Relaxed structures from a DFT study of As on Ga's site in free-standing monolayer GaS

They can include metastable forms and reference structures, such as a clean host or a free molecule. Learned potentials proposed many of the starting structures, and made any amorphous part.

A slab (AsGa71S72, charge +2), relaxed in r2SCAN+rVV10:
144
Lattice="21.4627 0 0 -10.7314 18.5873 0 0 0 21" pbc="T T F"
S 0.001 2.138 8.222
S 3.608 2.082 8.165
S 7.169 2.067 8.23
S 10.732 2.065 8.235
S 14.294 2.067 8.229
S 17.856 2.082 8.167
S -1.796 5.181 8.207
S 1.797 5.181 8.207
S 5.375 5.174 8.229
S 8.947 5.165 8.235
S 12.517 5.165 8.235
S 16.089 5.174 8.229
S -3.579 8.267 8.236
S 0.001 8.265 8.23
S 3.58 8.266 8.235
S 7.155 8.261 8.235
S 10.732 8.257 8.236
S 14.309 8.261 8.235
S 8.938 11.345 8.229
S 12.526 11.346 8.23
S -5.362 11.354 8.236
S -1.787 11.359 8.236
S 1.788 11.359 8.236
S 5.363 11.354 8.235
S -7.142 14.441 8.207
S 7.143 14.441 8.208
S 10.732 14.422 8.167
S -3.573 14.455 8.231
S 0 14.455 8.235
S 3.574 14.454 8.23
S -8.879 17.517 8.221
S 8.88 17.518 8.218
S -5.345 17.552 8.207
S -1.782 17.554 8.235
S 1.783 17.554 8.235
S 5.346 17.552 8.206
Ga 0 -0.001 8.838
Ga 3.655 0.05 9.254
Ga 7.178 0.004 9.304
Ga 10.732 0.005 9.316
Ga 14.287 0.005 9.303
Ga 17.809 0.049 9.254
Ga 1.871 3.14 9.255
Ga 5.401 3.118 9.29
Ga 8.957 3.107 9.313
Ga 12.507 3.107 9.313
Ga 16.062 3.118 9.29
Ga 19.593 3.141 9.255
Ga 0 6.21 9.291
Ga 3.594 6.213 9.303
Ga 7.17 6.202 9.313
Ga 10.732 6.195 9.316
Ga 14.295 6.203 9.313
Ga 17.87 6.213 9.303
Ga -1.789 9.299 9.311
Ga 1.79 9.299 9.311
Ga 5.371 9.291 9.316
Ga 8.944 9.277 9.313
Ga 12.519 9.277 9.313
Ga 16.093 9.291 9.316
Ga -3.572 12.387 9.312
Ga 0.001 12.391 9.314
Ga 3.574 12.387 9.311
Ga 7.148 12.369 9.304
Ga 10.732 12.351 9.291
Ga 14.316 12.37 9.304
Ga 8.948 15.398 9.256
Ga 12.516 15.397 9.256
Ga -5.354 15.482 9.292
Ga -1.782 15.487 9.311
Ga 1.783 15.487 9.311
Ga 5.354 15.482 9.291
As 0 -0.001 11.606
Ga 7.166 0.007 11.746
Ga 14.298 0.008 11.745
Ga 3.658 0.07 11.681
Ga 17.807 0.068 11.681
Ga 1.889 3.132 11.682
Ga 5.401 3.118 11.736
Ga 16.062 3.118 11.736
Ga 19.576 3.132 11.682
Ga 0 6.199 11.727
Ga 3.59 6.202 11.745
Ga 17.874 6.201 11.746
Ga 1.79 9.295 11.75
Ga 3.577 12.39 11.75
Ga 7.156 12.377 11.746
Ga 10.732 12.35 11.737
Ga 14.308 12.378 11.746
Ga 8.963 15.388 11.683
Ga 12.501 15.386 11.683
Ga -5.363 15.488 11.727
Ga 1.787 15.489 11.75
Ga 5.363 15.488 11.727
Ga 10.732 0.006 11.756
Ga 8.956 3.106 11.753
Ga 12.508 3.106 11.753
Ga 7.168 6.202 11.753
Ga 10.732 6.196 11.757
Ga 14.296 6.202 11.753
Ga -1.789 9.295 11.75
Ga 5.371 9.291 11.756
Ga 8.944 9.279 11.753
Ga 12.52 9.279 11.753
Ga 16.093 9.29 11.756
Ga -3.576 12.39 11.75
Ga 0.001 12.391 11.753
Ga -1.786 15.489 11.75
S 0 1.975 12.691
S -9.02 17.6 12.691
S 9.021 17.6 12.693
S 3.588 2.071 12.822
S 7.155 2.067 12.821
S 10.732 2.066 12.835
S 14.308 2.067 12.822
S 17.876 2.071 12.821
S -1.774 5.13 12.81
S 1.775 5.13 12.809
S 5.368 5.163 12.822
S 8.944 5.163 12.834
S 12.52 5.163 12.833
S 16.096 5.163 12.822
S 0.001 8.243 12.819
S -3.573 8.253 12.827
S 3.575 8.253 12.827
S 7.155 8.26 12.834
S 10.732 8.26 12.834
S 14.308 8.26 12.835
S -5.37 11.365 12.828
S -1.79 11.357 12.828
S 1.791 11.357 12.828
S 5.372 11.365 12.828
S 8.944 11.357 12.822
S 12.519 11.358 12.822
S 10.732 14.445 12.822
S -7.176 14.485 12.811
S -3.592 14.466 12.818
S 0.001 14.459 12.828
S 3.593 14.465 12.818
S 7.177 14.485 12.809
S -5.401 17.559 12.81
S -1.796 17.556 12.828
S 1.798 17.556 12.827
S 5.402 17.559 12.81

A slab (AsGa71S72, charge +2), relaxed in r2SCAN+rVV10:
144
Lattice="21.4627 0 0 -10.7314 18.5873 0 0 0 21" pbc="T T F"
S 0 2.137 8.227
S 3.606 2.082 8.169
S 7.168 2.067 8.226
S 10.732 2.065 8.23
S 14.297 2.067 8.228
S 17.858 2.082 8.172
S -1.795 5.18 8.21
S 1.796 5.18 8.21
S 5.374 5.174 8.227
S 8.946 5.165 8.229
S 12.518 5.165 8.23
S 16.09 5.174 8.228
S -3.579 8.266 8.234
S 0.001 8.264 8.229
S 3.58 8.266 8.233
S 7.154 8.261 8.231
S 10.732 8.258 8.23
S 14.31 8.261 8.231
S 8.938 11.347 8.227
S 12.526 11.347 8.228
S -5.362 11.354 8.233
S -1.787 11.359 8.233
S 1.789 11.359 8.234
S 5.363 11.354 8.233
S -7.143 14.442 8.208
S 7.143 14.442 8.21
S 10.732 14.424 8.17
S -3.574 14.455 8.228
S 0.001 14.456 8.232
S 3.575 14.455 8.229
S -8.881 17.519 8.227
S 8.881 17.519 8.229
S -5.347 17.552 8.207
S -1.782 17.554 8.231
S 1.784 17.554 8.233
S 5.348 17.552 8.209
Ga 0 0 8.851
Ga 3.654 0.049 9.258
Ga 7.177 0.005 9.3
Ga 10.732 0.005 9.311
Ga 14.287 0.005 9.303
Ga 17.808 0.049 9.261
Ga 1.87 3.139 9.259
Ga 5.401 3.118 9.289
Ga 8.957 3.107 9.307
Ga 12.507 3.107 9.308
Ga 16.063 3.118 9.292
Ga 19.593 3.141 9.261
Ga 0 6.21 9.294
Ga 3.594 6.213 9.302
Ga 7.169 6.203 9.308
Ga 10.732 6.196 9.309
Ga 14.295 6.203 9.309
Ga 17.871 6.212 9.304
Ga -1.789 9.299 9.31
Ga 1.79 9.299 9.31
Ga 5.371 9.291 9.313
Ga 8.945 9.278 9.309
Ga 12.52 9.277 9.309
Ga 16.093 9.291 9.313
Ga -3.572 12.387 9.308
Ga 0 12.391 9.31
Ga 3.574 12.388 9.309
Ga 7.148 12.369 9.303
Ga 10.732 12.351 9.29
Ga 14.316 12.37 9.302
Ga 8.948 15.398 9.26
Ga 12.516 15.398 9.259
Ga -5.354 15.482 9.291
Ga -1.782 15.488 9.308
Ga 1.784 15.488 9.309
Ga 5.354 15.483 9.293
As 0.001 0 11.611
Ga 7.167 0.008 11.742
Ga 14.297 0.007 11.745
Ga 3.659 0.07 11.684
Ga 17.805 0.069 11.687
Ga 1.89 3.132 11.686
Ga 5.403 3.119 11.734
Ga 8.956 3.106 11.747
Ga 12.508 3.106 11.748
Ga 16.061 3.119 11.737
Ga 19.576 3.132 11.688
Ga 0 6.2 11.729
Ga 3.592 6.202 11.745
Ga 7.169 6.202 11.747
Ga 10.732 6.196 11.75
Ga 14.296 6.202 11.749
Ga 17.874 6.202 11.746
Ga -1.788 9.296 11.748
Ga 1.79 9.295 11.748
Ga 8.944 9.278 11.748
Ga 12.52 9.278 11.749
Ga 10.732 12.349 11.736
Ga -3.575 12.39 11.747
Ga 0 12.392 11.749
Ga 3.577 12.39 11.748
Ga 7.156 12.377 11.745
Ga 14.308 12.377 11.744
Ga 8.964 15.385 11.686
Ga 12.501 15.385 11.686
Ga -5.362 15.487 11.726
Ga -1.786 15.489 11.746
Ga 1.787 15.489 11.747
Ga 5.362 15.487 11.729
Ga 10.732 0.006 11.751
Ga 5.371 9.291 11.753
Ga 16.093 9.291 11.753
S 0.001 1.975 12.695
S -9.019 17.599 12.694
S 9.021 17.599 12.694
S 3.59 2.072 12.824
S 7.157 2.067 12.818
S 10.732 2.066 12.83
S 14.307 2.067 12.82
S 17.874 2.072 12.826
S -1.774 5.131 12.813
S 1.777 5.132 12.811
S 5.37 5.164 12.82
S 8.945 5.163 12.828
S 12.519 5.163 12.829
S 16.095 5.164 12.822
S 0.001 8.245 12.819
S -3.573 8.254 12.826
S 3.575 8.254 12.826
S 7.156 8.26 12.83
S 10.732 8.26 12.829
S 14.308 8.261 12.831
S -5.37 11.365 12.825
S -1.79 11.358 12.825
S 1.791 11.358 12.825
S 5.371 11.365 12.826
S 8.944 11.356 12.82
S 12.52 11.356 12.82
S 10.732 14.443 12.825
S -7.174 14.484 12.811
S -3.59 14.465 12.816
S 0 14.459 12.825
S 3.591 14.465 12.818
S 7.176 14.484 12.811
S -5.398 17.559 12.81
S -1.796 17.556 12.824
S 1.796 17.556 12.825
S 5.4 17.558 12.813

A slab (AsGa71S72), relaxed in r2SCAN+rVV10:
144
Lattice="21.4627 0 0 -10.7314 18.5873 0 0 0 21" pbc="T T F"
S 10.731 14.409 7.846
S -8.862 17.49 7.827
S 8.862 17.491 7.826
S 10.731 8.233 7.949
S -5.344 11.328 7.94
S 5.345 11.329 7.942
S 8.931 11.322 7.917
S 12.532 11.321 7.916
S -7.113 14.407 7.883
S 7.115 14.408 7.886
S -3.562 14.45 7.947
S 3.565 14.451 7.948
S -5.356 17.56 7.948
S 7.132 2.069 7.999
S 10.731 2.064 7.987
S 14.331 2.069 8
S 5.348 5.147 8.001
S 8.935 5.149 7.98
S 12.527 5.149 7.98
S 16.115 5.148 8.001
S -3.554 8.232 7.985
S 0.001 8.224 8.023
S 3.555 8.232 7.986
S 7.14 8.234 7.963
S 14.323 8.234 7.963
S -1.779 11.342 7.974
S 1.781 11.342 7.974
S 0.001 14.456 7.963
S -1.788 17.562 7.976
S 1.79 17.562 7.977
S 5.358 17.561 7.95
S 3.514 2.104 8.073
S 17.948 2.105 8.074
S -1.76 5.091 8.139
S 1.76 5.091 8.139
S 0 1.972 8.161
Ga 8.925 15.429 8.904
Ga 12.54 15.426 8.901
Ga 10.731 18.331 8.852
Ga 10.731 6.178 9.044
Ga -5.351 9.271 9.036
Ga 5.352 9.272 9.036
Ga 8.938 9.266 9.016
Ga 12.525 9.266 9.016
Ga -3.572 12.382 9.025
Ga 0.001 12.389 9.044
Ga 3.573 12.382 9.027
Ga 7.142 12.358 8.993
Ga 10.732 12.354 8.963
Ga 14.322 12.357 8.99
Ga -5.363 15.478 8.995
Ga -1.786 15.489 9.036
Ga 1.787 15.489 9.037
Ga 5.364 15.478 8.998
Ga -7.15 18.584 9.007
Ga 7.152 18.585 9.01
Ga 7.152 0 9.053
Ga 10.732 0 9.056
Ga 14.312 0 9.055
Ga 5.35 3.1 9.101
Ga 8.936 3.091 9.062
Ga 12.526 3.092 9.062
Ga 16.112 3.1 9.101
Ga 3.574 6.183 9.102
Ga 7.144 6.178 9.057
Ga 14.319 6.179 9.057
Ga 17.888 6.184 9.102
Ga -1.783 9.281 9.072
Ga 1.784 9.281 9.072
Ga 0 6.194 9.18
Ga -1.743 3.048 9.305
Ga 1.742 3.048 9.305
As 0.009 0.058 11.314
Ga 8.958 15.43 11.331
Ga 12.511 15.421 11.328
Ga 3.579 0.047 11.44
Ga 17.887 0.05 11.442
Ga 7.163 12.389 11.431
Ga 10.732 12.36 11.401
Ga 14.303 12.386 11.429
Ga -5.38 15.49 11.432
Ga 5.383 15.491 11.435
Ga 7.138 0.005 11.492
Ga 10.732 0.002 11.494
Ga 14.326 0.006 11.494
Ga 5.341 3.107 11.538
Ga 8.937 3.092 11.5
Ga 12.525 3.093 11.5
Ga 16.119 3.11 11.538
Ga -3.598 6.25 11.529
Ga 3.597 6.249 11.53
Ga 7.151 6.189 11.495
Ga 10.731 6.185 11.481
Ga 14.311 6.189 11.496
Ga -5.373 9.312 11.472
Ga -1.793 9.32 11.511
Ga 1.794 9.321 11.511
Ga 5.374 9.313 11.473
Ga 8.944 9.279 11.453
Ga 12.519 9.279 11.453
Ga -3.585 12.406 11.463
Ga 0.001 12.411 11.48
Ga 3.587 12.406 11.464
Ga -1.792 15.498 11.473
Ga 1.794 15.498 11.474
Ga 0 6.248 11.613
Ga -1.661 3.136 11.781
Ga 1.657 3.135 11.781
S 10.733 14.44 12.446
S -9.034 17.517 12.369
S 9.045 17.529 12.371
S 7.161 8.269 12.545
S 10.732 8.261 12.538
S 14.302 8.27 12.545
S -5.385 11.386 12.532
S 5.387 11.387 12.533
S 8.951 11.358 12.503
S 12.513 11.358 12.502
S -7.183 14.462 12.488
S -3.599 14.475 12.529
S 3.601 14.475 12.531
S 7.188 14.467 12.489
S -5.414 17.542 12.53
S 5.417 17.544 12.532
S 3.575 2.038 12.619
S 17.883 2.041 12.621
S 7.15 2.059 12.579
S 10.731 2.062 12.571
S 14.312 2.06 12.58
S 5.376 5.177 12.6
S 8.946 5.161 12.566
S 12.516 5.162 12.566
S 16.086 5.178 12.6
S -3.604 8.325 12.585
S 0 8.344 12.621
S 3.605 8.324 12.585
S -1.798 11.401 12.556
S 1.8 11.401 12.557
S 0.001 14.477 12.551
S -1.8 17.555 12.558
S 1.802 17.556 12.559
S -1.847 5.296 12.658
S 1.846 5.294 12.659
S -0.003 2.527 13.174

A slab (AsGa71S72), relaxed in r2SCAN+rVV10:
144
Lattice="21.4627 0 0 -10.7314 18.5873 0 0 0 21" pbc="T T F"
S 17.86 2.042 8.15
S 0.008 2.105 8.188
S 3.593 2.073 8.218
S 7.163 2.064 8.196
S 10.732 2.065 8.178
S 14.3 2.06 8.173
S -1.788 5.174 8.169
S 1.798 5.182 8.15
S 5.37 5.17 8.194
S 8.946 5.164 8.183
S 12.522 5.164 8.176
S 16.098 5.162 8.179
S -3.582 8.26 8.182
S -0.004 8.257 8.19
S 3.577 8.261 8.187
S 7.156 8.262 8.177
S 10.734 8.262 8.176
S 14.309 8.262 8.179
S -5.369 11.356 8.183
S -1.794 11.355 8.18
S 1.779 11.354 8.181
S 5.353 11.352 8.172
S 8.935 11.355 8.173
S 12.52 11.361 8.18
S 3.565 14.449 8.184
S 7.133 14.443 8.18
S 10.699 14.446 8.151
S -7.144 14.453 8.172
S -3.582 14.455 8.192
S -0.009 14.451 8.182
S -8.905 17.543 8.19
S 1.776 17.547 8.173
S 5.342 17.543 8.179
S 8.844 17.497 8.16
S -5.344 17.553 8.153
S -1.789 17.553 8.19
Ga 10.638 18.534 8.999
Ga 16.088 3.091 9.246
Ga 19.621 3.103 9.21
Ga 10.721 12.387 9.247
Ga 12.498 15.442 9.212
Ga 3.637 0.011 9.285
Ga 10.734 0 9.256
Ga 17.819 0.005 9.31
Ga 1.829 3.144 9.282
Ga 5.393 3.113 9.277
Ga 8.955 3.101 9.26
Ga 12.521 3.098 9.251
Ga -3.579 6.197 9.254
Ga 0.014 6.188 9.254
Ga 3.575 6.201 9.262
Ga 7.163 6.204 9.259
Ga 10.737 6.199 9.253
Ga 14.309 6.196 9.252
Ga -1.795 9.293 9.257
Ga 1.786 9.294 9.259
Ga 5.368 9.295 9.254
Ga 8.944 9.294 9.251
Ga 12.52 9.294 9.253
Ga 16.094 9.292 9.259
Ga -7.155 12.39 9.256
Ga -3.58 12.386 9.258
Ga -0.007 12.387 9.257
Ga 3.57 12.385 9.256
Ga 7.139 12.38 9.253
Ga 8.914 15.429 9.312
Ga -5.364 15.505 9.256
Ga -1.789 15.486 9.261
Ga 1.78 15.485 9.257
Ga 5.351 15.481 9.27
Ga -3.574 18.581 9.265
Ga 3.559 18.579 9.253
As 0.925 0.533 11.129
Ga 19.606 3.076 11.633
Ga 12.467 15.442 11.635
Ga 3.724 0.005 11.72
Ga 10.745 0 11.692
Ga 5.409 3.123 11.712
Ga 8.964 3.104 11.697
Ga 12.528 3.098 11.688
Ga 16.1 3.078 11.686
Ga 1.868 3.22 11.717
Ga 0.015 6.192 11.697
Ga 3.588 6.221 11.708
Ga 7.17 6.211 11.696
Ga 10.742 6.202 11.69
Ga 14.314 6.195 11.69
Ga 17.89 6.183 11.694
Ga -1.796 9.293 11.693
Ga 1.786 9.295 11.696
Ga 5.373 9.305 11.69
Ga 8.947 9.301 11.687
Ga 12.522 9.299 11.69
Ga 16.094 9.292 11.697
Ga -7.162 12.402 11.695
Ga -3.581 12.385 11.694
Ga -0.007 12.387 11.695
Ga 3.57 12.386 11.694
Ga 7.142 12.397 11.689
Ga 10.716 12.404 11.687
Ga -5.36 15.503 11.7
Ga -1.788 15.485 11.698
Ga 1.781 15.485 11.695
Ga 5.359 15.485 11.711
Ga 8.913 15.572 11.749
Ga 7.211 18.519 11.748
Ga -3.55 18.583 11.711
Ga 3.576 18.573 11.689
S 0.021 2.01 12.607
S -8.981 17.601 12.61
S -1.77 5.122 12.748
S 3.618 2.089 12.779
S 7.183 2.068 12.779
S 10.745 2.066 12.769
S 14.309 2.059 12.758
S 17.88 2.052 12.764
S 1.807 5.239 12.846
S 5.383 5.187 12.778
S 8.955 5.17 12.768
S 12.527 5.164 12.763
S 16.101 5.153 12.757
S -3.577 8.25 12.768
S -0.009 8.259 12.763
S 3.586 8.281 12.77
S 7.162 8.272 12.767
S 10.735 8.267 12.764
S 14.307 8.26 12.767
S -5.375 11.363 12.769
S -1.796 11.353 12.771
S 1.779 11.355 12.77
S 5.359 11.356 12.768
S 8.938 11.362 12.758
S 12.513 11.367 12.758
S -3.583 14.448 12.765
S -0.008 14.449 12.771
S 3.559 14.445 12.768
S 7.133 14.433 12.771
S -7.18 14.493 12.75
S 10.718 14.458 12.766
S 1.784 17.549 12.769
S 5.335 17.547 12.771
S -1.766 17.551 12.773
S 8.952 17.56 12.755
S -5.289 17.53 12.85

A slab (AsGa71S72), relaxed in r2SCAN+rVV10:
144
Lattice="21.4627 0 0 -10.7314 18.5873 0 0 0 21" pbc="T T F"
S 10.732 14.408 7.838
S -8.862 17.495 7.824
S 8.865 17.496 7.827
S 10.732 8.232 7.949
S -5.342 11.329 7.941
S 5.343 11.329 7.94
S 8.93 11.321 7.909
S 12.534 11.321 7.91
S -7.111 14.408 7.877
S 7.113 14.408 7.876
S -3.561 14.452 7.948
S 3.562 14.452 7.947
S -5.355 17.563 7.95
S 5.356 17.564 7.948
S 7.133 2.072 8.005
S 10.732 2.066 7.993
S 14.331 2.072 8.004
S 5.348 5.15 8.008
S 8.935 5.15 7.985
S 12.528 5.15 7.985
S 16.116 5.15 8.008
S -3.553 8.233 7.993
S 0 8.227 8.032
S 3.554 8.233 7.993
S 7.139 8.234 7.965
S 14.325 8.234 7.965
S -1.779 11.343 7.98
S 1.78 11.343 7.979
S 0 14.457 7.967
S -1.788 17.564 7.98
S 1.789 17.564 7.98
S 3.516 2.109 8.077
S 17.948 2.109 8.077
S -1.759 5.097 8.147
S 1.76 5.097 8.147
S 0.001 1.981 8.163
Ga 8.923 15.427 8.893
Ga 12.541 15.428 8.893
Ga 10.734 18.34 8.852
Ga 3.581 0 9.007
Ga 17.882 0 9.007
Ga 10.732 6.179 9.048
Ga -5.351 9.273 9.039
Ga 5.352 9.273 9.039
Ga 8.939 9.267 9.013
Ga 12.525 9.267 9.014
Ga -3.572 12.384 9.028
Ga 0 12.391 9.049
Ga 3.573 12.384 9.027
Ga 7.142 12.359 8.984
Ga 10.732 12.353 8.954
Ga 14.322 12.359 8.986
Ga -5.363 15.48 8.994
Ga -1.786 15.491 9.04
Ga 1.787 15.491 9.039
Ga 5.364 15.479 8.992
Ga 7.153 0.002 9.057
Ga 10.732 0.002 9.061
Ga 14.311 0.002 9.056
Ga 5.352 3.102 9.107
Ga 8.937 3.093 9.068
Ga 12.527 3.093 9.068
Ga 16.112 3.102 9.107
Ga 3.575 6.186 9.111
Ga 7.144 6.18 9.063
Ga 14.32 6.18 9.063
Ga 17.889 6.186 9.111
Ga -1.783 9.284 9.08
Ga 1.784 9.284 9.08
Ga 0.001 6.197 9.19
Ga -1.743 3.053 9.309
Ga 1.744 3.052 9.31
As 0.001 0.059 11.315
Ga 8.954 15.424 11.319
Ga 12.51 15.425 11.32
Ga 3.578 0.049 11.441
Ga 17.886 0.049 11.44
Ga 7.162 12.388 11.423
Ga 10.732 12.359 11.392
Ga 14.302 12.389 11.424
Ga -5.381 15.491 11.431
Ga 5.382 15.491 11.43
Ga 7.139 0.007 11.496
Ga 10.732 0.003 11.499
Ga 14.325 0.007 11.495
Ga 5.344 3.11 11.544
Ga 8.938 3.094 11.506
Ga 12.526 3.094 11.506
Ga 16.12 3.109 11.544
Ga 7.152 6.191 11.501
Ga 10.732 6.187 11.485
Ga 14.311 6.19 11.501
Ga -3.598 6.252 11.538
Ga 3.599 6.252 11.538
Ga -5.374 9.314 11.476
Ga -1.794 9.323 11.519
Ga 1.795 9.323 11.519
Ga 5.375 9.314 11.475
Ga 8.944 9.28 11.45
Ga 12.52 9.28 11.451
Ga -3.586 12.408 11.465
Ga 0.001 12.413 11.486
Ga 3.587 12.408 11.464
Ga -1.793 15.5 11.476
Ga 1.794 15.5 11.476
Ga 0.001 6.25 11.623
Ga -1.66 3.138 11.786
Ga 1.662 3.138 11.786
S 10.732 14.44 12.435
S -9.037 17.519 12.366
S 9.038 17.519 12.364
S 7.163 8.273 12.547
S 10.732 8.264 12.537
S 14.301 8.273 12.548
S -5.387 11.389 12.532
S 5.388 11.389 12.531
S 8.951 11.361 12.496
S 12.512 11.361 12.497
S -7.186 14.466 12.483
S -3.6 14.477 12.531
S 3.602 14.477 12.529
S 7.187 14.466 12.482
S -5.415 17.544 12.53
S 5.416 17.543 12.528
S 3.578 2.038 12.624
S 17.886 2.038 12.623
S 7.151 2.06 12.585
S 10.732 2.063 12.576
S 14.313 2.06 12.585
S 5.378 5.179 12.607
S 8.947 5.164 12.571
S 12.516 5.164 12.571
S 16.086 5.178 12.607
S -3.605 8.327 12.592
S 0.001 8.346 12.63
S 3.607 8.328 12.592
S -1.8 11.404 12.562
S 1.801 11.404 12.561
S 0.001 14.479 12.554
S -1.801 17.556 12.563
S 1.802 17.556 12.562
S -1.847 5.296 12.667
S 1.848 5.297 12.667
S 0.001 2.529 13.176

A slab (AsGa71S72, charge +1, net moment 1 μB), relaxed in r2SCAN+rVV10:
144
Lattice="21.4627 0 0 -10.7314 18.5873 0 0 0 21" pbc="T T F"
S 3.613 2.086 8.046
S 0.011 2.145 8.07
S 7.181 2.07 8.108
S 10.747 2.065 8.133
S -1.795 5.173 8.119
S 1.805 5.203 8.082
S 5.383 5.184 8.108
S 8.957 5.171 8.125
S 12.528 5.164 8.141
S 16.099 5.157 8.15
S -3.58 8.261 8.144
S -0.001 8.27 8.128
S 3.586 8.281 8.125
S 7.163 8.275 8.133
S 10.736 8.267 8.141
S 14.31 8.262 8.146
S -5.367 11.356 8.144
S -1.789 11.359 8.139
S 1.791 11.366 8.143
S 5.371 11.374 8.148
S -7.149 14.446 8.12
S -3.57 14.452 8.129
S 0.007 14.456 8.143
S -8.868 17.524 8.072
S -5.323 17.548 8.082
S -1.766 17.552 8.125
S 1.804 17.551 8.148
S 17.871 2.037 8.158
S 14.314 2.061 8.152
S 8.942 11.366 8.152
S 12.516 11.363 8.15
S 3.588 14.463 8.164
S 7.17 14.48 8.202
S 10.7 14.459 8.158
S 5.394 17.556 8.202
S 8.967 17.568 8.248
Ga 0.113 0.066 8.964
Ga 3.648 0.03 9.117
Ga 1.85 3.144 9.116
Ga 7.184 0.006 9.184
Ga 10.744 0.003 9.211
Ga 14.306 0.002 9.238
Ga 5.399 3.117 9.163
Ga 8.963 3.108 9.197
Ga 12.524 3.102 9.219
Ga 16.084 3.1 9.231
Ga 19.64 3.118 9.172
Ga 0.006 6.205 9.183
Ga 3.597 6.218 9.184
Ga 7.173 6.208 9.197
Ga 10.74 6.201 9.212
Ga 14.307 6.198 9.221
Ga 17.879 6.202 9.216
Ga -1.79 9.297 9.213
Ga 1.792 9.3 9.207
Ga 5.375 9.304 9.211
Ga 8.948 9.295 9.219
Ga 12.521 9.291 9.221
Ga 16.095 9.292 9.223
Ga -3.575 12.389 9.214
Ga 0 12.391 9.218
Ga 3.577 12.393 9.228
Ga 7.155 12.388 9.238
Ga 10.727 12.38 9.232
Ga 14.311 12.383 9.217
Ga 12.521 15.449 9.173
Ga -5.354 15.49 9.184
Ga -1.782 15.489 9.208
Ga 1.79 15.489 9.228
Ga 17.876 0.014 9.31
Ga 5.36 15.486 9.267
Ga 8.951 15.474 9.311
Ga 3.653 0.059 11.542
Ga 1.877 3.132 11.541
As 10.711 18.574 11.543
Ga 7.164 0.008 11.624
Ga 10.721 0.002 11.65
Ga 5.401 3.118 11.604
Ga 8.957 3.107 11.636
Ga 19.605 3.1 11.601
Ga 0.005 6.19 11.62
Ga 3.589 6.199 11.624
Ga 7.169 6.203 11.636
Ga 1.784 9.286 11.645
Ga 5.363 9.283 11.649
Ga 12.487 15.428 11.602
Ga -5.368 15.497 11.621
Ga -1.797 15.489 11.645
Ga 14.272 -0.002 11.674
Ga 12.518 3.102 11.657
Ga 16.081 3.095 11.672
Ga 10.737 6.199 11.651
Ga 14.307 6.198 11.66
Ga 17.882 6.189 11.657
Ga -1.792 9.289 11.651
Ga 8.946 9.289 11.657
Ga 12.521 9.291 11.66
Ga 16.094 9.292 11.662
Ga -3.582 12.39 11.651
Ga -0.01 12.386 11.656
Ga 3.563 12.378 11.667
Ga 7.135 12.361 11.674
Ga 10.722 12.38 11.672
Ga 14.301 12.391 11.657
Ga 1.77 15.484 11.667
Ga 5.334 15.471 11.703
Ga 8.889 15.472 11.755
Ga 7.111 18.549 11.754
S 0.051 2.004 12.574
S -8.969 17.629 12.574
S 3.595 2.076 12.67
S 7.157 2.071 12.696
S 10.727 2.067 12.724
S 14.299 2.066 12.746
S -1.765 5.126 12.708
S 1.791 5.136 12.688
S 5.372 5.162 12.697
S 8.945 5.164 12.718
S 12.52 5.165 12.733
S 16.099 5.162 12.737
S -0.003 8.237 12.713
S 3.571 8.243 12.717
S -3.574 8.25 12.73
S 7.154 8.256 12.724
S 10.734 8.26 12.733
S 14.309 8.261 12.737
S 1.773 11.342 12.731
S 5.347 11.334 12.742
S -5.373 11.367 12.731
S -1.799 11.352 12.728
S 8.939 11.351 12.745
S 12.52 11.362 12.737
S -7.174 14.495 12.709
S -3.599 14.466 12.713
S -0.022 14.451 12.731
S -5.387 17.57 12.69
S -1.807 17.558 12.717
S 1.757 17.551 12.742
S 17.889 2.069 12.755
S 3.544 14.438 12.756
S 7.111 14.407 12.778
S 10.736 14.458 12.757
S 5.301 17.542 12.778
S 8.762 17.451 12.954
